Computed values

At the HSE06-D3(BJ)//r²SCAN+rVV10 with a CCSD(T) cluster correction level, the etch step (*O)SiF3 + H2O(g) + H2O(g) → *OH + H2O(g) + SiF3(OH)(g) (H2O breaking the last Si-O back bond, with a second H2O as the proton's relay; once the site has reacted with 2 HF) on amorphous SiO2 with a surface OH density of 4.1 nm⁻² (Si center with bond distances of 1.56, 1.57 and 1.57 Å to F and 1.60 Å to O before reaction, 1.60 Å bond cleaved, 1.45 nm² simulation cell) (remark: r2SCAN+rVV10 missed its lab check on barriers; one patch of a glass that a learned potential made; one site of one small amorphous model; the surface is metastable, as it has a lower form) shows a ΔETS vs. isolated reactants of -0.29 eV and a reverse barrier height measured from the adsorbed product state of 0.36 eV. According to r²SCAN+rVV10, the reaction Ge-Ge + HF → Ge-F + H-Ge of one molecule with one Ge-Ge bond in amorphous GeSe network (one 2.62 Å Ge–Ge bond picked for a low transition state, attacked Ge bonded to 2 Se and 2 Ge, leaving Ge bonded to 1 Se and 2 Ge at 81° and 101° to the bond) (remark: barely checked against measurements; a learned potential made the glass; other bonds change too; probably about 0.2 eV too low, to judge by coupled cluster on molecules) has an energy of the transition state with respect to the separated reactants (free molecule and glass) of 0.90 eV and a transition-state energy above the molecule's lowest state beside the bond of 0.68 eV. At the r²SCAN on r²SCAN+rVV10 geometries level, the reaction Si-O + NH3 → Si-NH2 + H-O of one molecule with one Si-O bond in amorphous TiSi2O6 (at one 1.66 Å bond picked for a low transition state, with the attacked Si bonded to 4 O, and the leaving O to 1 Si and 1 Ti at an angle of 142° to the bond) (remark: barely checked against measurements; a learned potential made the glass; other bonds change too; probably about 0.2 eV too low, to judge by coupled cluster on molecules; the search is unsure in glasses with a metal; the highest of 2 saddles; counted from a lower form of the glass) shows an energy of the transition state with respect to the separated reactants (free molecule and glass) of 0.12 eV. According to r²SCAN on r²SCAN+rVV10 geometries, the reaction Si-Si + CH3OH → Si-OCH3 + H-Si of one molecule with one Si-Si bond in a-Si:H supercell of composition H12Si108 (hydrogen atomic fraction 10%) (lowest identified by screening such bonds) (remark: barely checked against measurements; a learned potential made the glass; some cells of the glass have a lower form; probably about 0.2 eV too low, to judge by coupled cluster on molecules) has an energy of the transition state with respect to the separated reactants (free molecule and glass) of 0.93 eV.